With RPBE//rev-vdW-DF2, we obtain for the (100) facet of titanium trialuminide (Al3Ti) [I4/mmm] (axes: 3.8 × 3.8 × 8.6 Å) (remark: not checked against measurements) a work function of 4.27 eV.

With optB88-vdW//rev-vdW-DF2, we obtain for the reaction Ru(Me-amd)(CO)2* → Ru(Me-amd)(CO)* + CO* on Ru(0001) (Me-amd: N,N'-dimethylacetamidinate) (remark: this method puts whole depositions too far uphill) a ΔE of reaction with adsorbates at infinite separation of -0.08 eV.

Calculations on a short-circuited Pt(001)/BaTiO3(001)/Pt(001) capacitor with a tetragonal P4mm film (25 cation planes thick, ending in TiO2, fcc Pt strained to fit the film, abrupt single-domain model) with HSE06 band edges on the r²SCAN+rVV10 line-up (remark: this method missed its lab check; carriers spilled into the film in r2SCAN+rVV10, so barriers and fields reflect a pinned band edge, not the interface) yield an n-type Schottky barrier with polarisation pointing away from the interface of 0.75 eV, an n-type SBH (polarization into the interface) of 0.15 eV, a hole barrier height for polarization directed away from the interface of 2.57 eV and a hole barrier height for polarization directed toward the interface of 3.17 eV.

With r²SCAN, we obtain for the As–C complex (As_Si–C_Si) in diamond cubic silicon [Fd-3m] (energetically preferred configuration in each charge state) a trace of the relaxation volume tensor for q = -1, EF at the VBM of -16.5 Å3, a relaxation volume ΔV_rel of the -1 charge state, Fermi energy at the conduction band edge of -13.6 Å3, a biaxial strain coefficient of the formation energy ((001) plane, tensile strain positive) in charge state -1, Fermi energy at the valence-band maximum of 126 meV/%, a minimum ∂E_form/∂ε over orientations, uniaxial tension along [110] with lateral relaxation, charge state -1, Fermi level at Ev of -14 meV/% and a formation energy change per unit tensile strain under [110] uniaxial stress, highest value over orientations, q = -1, EF at the valence band maximum of 132 meV/%.

With scalar-relativistic Hartree-Fock, we obtain for a two-atom system of uncharged N and Zn in free space (state: lowest found, energy reference: free atoms) (remark: not checked against measurements) an interatomic potential energy U(r) at r = 0.125 Å of 10068.8 eV, an interatomic potential energy U(r) at r = 0.15 Å of 7262.0 eV, an interatomic potential energy U(r) at r = 0.2 Å of 4110.4 eV, an interatomic potential energy U(r) at r = 0.25 Å of 2552.0 eV, an interatomic potential energy U(r) at r = 0.3 Å of 1707.7 eV and an interatomic potential energy U(r) at r = 0.35 Å of 1199.8 eV.

Calculations on ZrCl4 adsorbed on Si0.5Ge0.5(100)-(2×1), with one Cl on each dimer atom (coverage 0.82 per nm², intact) with RPBE-D3//r²SCAN+rVV10 (remark: not checked against measurements; one random arrangement of the alloy) yield an adsorption energy (negative if bound) of -0.28 eV.

Calculations on CH4* → CH3* + H* on Al/Ir-terminated IrAl(110) with RPBE//rev-vdW-DF2 (remark: not checked against measurements) yield a ΔE of reaction with adsorbates at infinite separation of 0.23 eV.

Calculations on a single O2 molecule in an interstitial position in amorphous 1:2 Ga-Zn oxide (next to a void, where at charge 0 it settles as molecular O2 in the triplet state, both O atoms lacking bonds to metal cations) with HISS (remark: a learned potential made the glass; not checked against measurements, and a related check on crystals missed; one site in one model; includes a lasting rearrangement of the glass) yield an effective U parameter (correlation energy) of 0.29 eV.